Task: estimate the vdW-DF2 result for Mg2NiAu [Fm-3m].
Answer: cell volume per atom 16.9 Å³ per atom

Task: estimate the DFT-PBEsol result for Sr₂CrNbO₆ [#12] (at 2 GPa) (remark: not the ground state).
Answer: cell volume per atom 11.9 Å³ per atom

Q: What does DFT-HSE06 give for InGa3P4 [R3m] (on the lattice of InGa3As4)?
A: The calculated lowest direct band-gap energy E_dir is 1.184 eV.

Task: estimate the DFT-PBEsol result for Cd₅Hg₃S₈ [#156] (remark: doubtful: the gap is so narrow that the bands may be inverted).
Answer: reciprocal of the direction-averaged inverse hole effective mass 0.162 mₑ

Task: estimate the DFT-HSE06 result for ZrNiCuAl [#216] (+1.5% biaxial strain in the (001) plane) (remark: without LO-TO splitting).
Answer: ω_max(Γ) 285 cm-1

Q: What does AM05 give for Mg₃Hf₄Zr₂ [#2]?
A: The calculated energy band gap is 0.00 eV.

Task: estimate the DFT-r2SCAN result for V3FeO6 [R3].
Answer: cell volume per atom 10.0 Å³ per atom

Task: estimate the r2SCAN+D3(BJ) result for MgCdZn₄Te₆ [#156].
Answer: reciprocal of the direction-averaged inverse hole effective mass 0.364 mₑ